Simulation summary

Calculations on D8m pentamolybdenum trisilicide (external pressure of 4 GPa) with MS-B86bl yield an average DOS within approximately ±0.4 eV of the Fermi level of 0.620 states/eV per atom.

Calculations on rhombohedral B₂Ba₂CoO₆ (space group R3̄m) with DFT (PBEsol) yield an average DOS within approximately ±0.4 eV of the Fermi level of 0.337 states/eV per atom, a spin polarization near the Fermi level of -99.84 % and a maximum spin magnetic moment on a single atom of 2.574 Bohr magnetons.

With DFT (PBEsol), we obtain for Rb2NiF5 (space group P4/mmm) (spins ferromagnetic) an average DOS within approximately ±0.4 eV of the Fermi level of 0.246 states/eV per atom, a spin polarization near the Fermi level of 9.77 % and a maximum spin magnetic moment on a single atom of 0.092 Bohr magnetons.

With HSE06 hybrid DFT, we obtain for trigonal S₅Se₃W₂Zr₂ (space group P3m1) an average DOS within approximately ±0.4 eV of the Fermi level of 0.210 states/eV per atom.

Calculations on rhombohedral Gd₃MgO (space group R3̄m) with HSE06 hybrid DFT yield an average DOS within approximately ±0.4 eV of the Fermi level of 0.633 states/eV per atom and a maximum spin magnetic moment on a single atom of 7.125 Bohr magnetons.

Calculations on La3Sc2In2N7 (space group I4/mmm) with DFT (PBEsol) yield an average DOS within approximately ±0.4 eV of the Fermi level of 0.069 states/eV per atom.

Calculations on tetragonal Ag₃Au₅Hf₄ (space group I4mm) (at the lattice parameters of Ti₄Ag₃Au₅) with DFT (PBEsol) yield an average DOS within approximately ±0.4 eV of the Fermi level of 0.385 states/eV per atom.

Calculations on hexagonal Cr₃Hf₂Si (space group P6₃/mmc) with HSE06 hybrid DFT yield an average DOS within approximately ±0.4 eV of the Fermi level of 0.648 states/eV per atom.

Calculations on rhombohedral BaC₂CoO₆ (space group R3̄m) (non-spin-polarized) with r2SCAN meta-GGA yield an average DOS within approximately ±0.4 eV of the Fermi level of 0.245 states/eV per atom and an energy relative to the ferromagnetically initialized state of 1218 meV per Co atom.

With DFT (PBEsol), we obtain for cubic gallium antimonide (space group Pa3̄) (biaxial ε∥ = -1.6%, (111) plane) an average DOS within approximately ±0.4 eV of the Fermi level of 0.209 states/eV per atom, an energy difference ΔE with respect to the unstrained lattice of 4.690 meV atom⁻¹ and a mean in-plane normal stress in the tension-positive convention of -1.722 GPa.

Calculations on tetragonal CuGa₂NiZr₈ (space group P422) with DFT (PBEsol) yield an average DOS within approximately ±0.4 eV of the Fermi level of 1.214 states/eV per atom.

Calculations on trigonal Re₂Se₅Sn₂Te₃ (space group P3m1) (external pressure of 2 GPa) with vdW-DF-C09 (remark: doubtful: the average over energy may be far from the value at the Fermi level itself, and can even change the other way) yield an average DOS within approximately ±0.4 eV of the Fermi level of 0.576 states/eV per atom.

Calculations on tetragonal Cu₂O₄Sc₂Te₂Y (space group I4/mmm) (at the lattice parameters of YCu₂Bi₂Te₂O₄) with SG4 yield an average DOS within approximately ±0.4 eV of the Fermi level of 0.141 states/eV per atom.

Calculations on orthorhombic C₁₀H₆As₄O₄ (space group Fmmm) (biaxial ε∥ = -2.4%, (001) plane) with rev-vdW-DF2 yield an average DOS within approximately ±0.4 eV of the Fermi level of 0.065 states/eV per atom.

With DFT (PBEsol), we obtain for Mg8Ag6AlSn (space group I4/mmm) an average DOS within approximately ±0.4 eV of the Fermi level of 0.307 states/eV per atom.

With DFT (PBEsol), we obtain for Hf3Ti5C4S2O2 (space group Pm) (on the lattice of Hf3Zr5C4S2O2) an average DOS within approximately ±0.4 eV of the Fermi level of 0.432 states/eV per atom.